Calculated properties

## an interstitial N2 molecule in amorphous In-Ga-Zn oxide (In:Ga:Zn = 1:3:2), mean over sites beside voids
HSE06 + transition-state theory with r2SCAN prefactors results
remark: a learned potential made the glass; not checked against measurements; a lower hop is often missed; one hop doesn't show how mobile it is
log10 of the lowest-barrier hop's rate per second (charge 0, N2 moves to another place, at 100 °C): -13.8
log10 of the lowest-barrier hop's rate per second (charge 0, N2 moves to another place, at 250 °C): -6.2
log10 of the lowest-barrier hop's rate per second (charge 0, N2 moves to another place, at 400 °C): -2.0

## hydrogen interstitial (H_i) in amorphous In-Zn oxide with In:Zn = 1:5, averaged over sites
HISS + transition-state theory with r2SCAN prefactors results
remark: a learned potential made the glass; not checked against measurements; in r2SCAN it would probably ionise first at some sites; a larger cell would probably lower r2SCAN's barrier at some sites
log10 of the lowest-barrier hop's rate per second (charge -1, H moves among the metals, at 100 °C): -1.0

## H interstitial in 1:2:4 (Ga:Sn:Zn) amorphous Ga-Sn-Zn oxide, averaged over sites
r2SCAN + transition-state theory results
remark: a learned potential made the glass; not checked against measurements
log10 of the lowest-barrier hop's rate per second (charge +1, the proton moves to another O, at 100 °C): 4.6
log10 of the lowest-barrier hop's rate per second (charge +1, the proton moves to another O, at 250 °C): 7.0
log10 of the lowest-barrier hop's rate per second (charge +1, the proton moves to another O, at 400 °C): 8.4

## oxygen vacancy in low-density amorphous InGaZnO<sub>4</sub> (5.53 g/cm³), averaged over sites
HISS + transition-state theory with r2SCAN prefactors results
remark: a learned potential made the glass; not checked against measurements
log10 of the lowest-barrier hop's rate per second (charge +2, the vacancy moves, at 100 °C): 2.4

## interstitial H in amorphous In-W oxide (In:W = 5:1), mean over sites
DD-PBE0 + transition-state theory with r2SCAN prefactors results
remark: a learned potential made the glass; not checked against measurements
log10 of the lowest-barrier hop's rate per second (charge +1, the proton moves to another O, at 100 °C): 3.1

## hydrogen interstitial (H_i) in amorphous In-Si oxide with In:Si = 5:1, averaged over sites
HSE06 + transition-state theory with r2SCAN prefactors results
remark: a learned potential made the glass; not checked against measurements; in r2SCAN it would probably ionise first at some sites
log10 of the lowest-barrier hop's rate per second (charge -1, H moves among the metals, at 100 °C): 2.6
log10 of the lowest-barrier hop's rate per second (charge -1, H moves among the metals, at 250 °C): 5.5
log10 of the lowest-barrier hop's rate per second (charge -1, H moves among the metals, at 400 °C): 7.2

## oxygen interstitial (O_i) in amorphous In-Zn oxide with In:Zn = 5:1, averaged over sites
r2SCAN + transition-state theory results
remark: a learned potential made the glass; not checked against measurements; it may sooner change its charge at most sites; a lower hop is often missed
log10 of the lowest-barrier hop's rate per second (charge -2, the spare oxide ion moves on, at 100 °C): 1.6
log10 of the lowest-barrier hop's rate per second (charge -2, the spare oxide ion moves on, at 250 °C): 4.9
log10 of the lowest-barrier hop's rate per second (charge -2, the spare oxide ion moves on, at 400 °C): 6.7

## hydrogen interstitial (H_i) in amorphous In-Al oxide with In:Al = 2:1, averaged over sites
DD-PBE0 + transition-state theory with r2SCAN prefactors results
remark: a learned potential made the glass; not checked against measurements
log10 of the lowest-barrier hop's rate per second (charge +1, the proton moves to another O, at 100 °C): 4.1
log10 of the lowest-barrier hop's rate per second (charge +1, the proton moves to another O, at 250 °C): 6.5
log10 of the lowest-barrier hop's rate per second (charge +1, the proton moves to another O, at 400 °C): 7.9

## V_O filled by one H in amorphous Ga-Zn-O, Ga:Zn = 1:5, averaged over sites
HSE06 (relaxed in HSE06) + transition-state theory with r2SCAN prefactors results
remark: a learned potential made the glass; not checked against measurements
log10 of the lowest-barrier hop's rate per second (charge +1, from H on metal to a hydroxyl, at 100 °C): -4.2
log10 of the lowest-barrier hop's rate per second (charge +1, from H on metal to a hydroxyl, at 250 °C): 0.7

## V_O filled by one H in amorphous In-Y-O, In:Y = 5:1, averaged over sites
HSE06 (relaxed in HSE06) + transition-state theory with r2SCAN prefactors results
remark: a learned potential made the glass; not checked against measurements; in r2SCAN it would probably ionise first at some sites
log10 of the lowest-barrier hop's rate per second (charge +1, H moves among the metals, at 100 °C): -4.5
log10 of the lowest-barrier hop's rate per second (charge +1, H moves among the metals, at 250 °C): 0.6
log10 of the lowest-barrier hop's rate per second (charge +1, H moves among the metals, at 400 °C): 3.5

## one H substituting for O in amorphous In-Sn-Zn oxide (In:Sn:Zn = 1:1:1), averaged over sites
r2SCAN + transition-state theory results
remark: a learned potential made the glass; not checked against measurements; in r2SCAN it would probably ionise first at some sites
log10 of the lowest-barrier hop's rate per second (charge +1, from H on metal to a hydroxyl, at 100 °C): -0.9
log10 of the lowest-barrier hop's rate per second (charge +1, from H on metal to a hydroxyl, at 250 °C): 3.1
log10 of the lowest-barrier hop's rate per second (charge +1, from H on metal to a hydroxyl, at 400 °C): 5.4

## missing oxygen atom in the amorphous In<sub>2</sub>O<sub>3</sub> network, averaged over sites
HISS + transition-state theory with r2SCAN prefactors results
remark: a learned potential made the glass; not checked against measurements
log10 of the lowest-barrier hop's rate per second (charge +2, the vacancy moves, at 100 °C): 3.5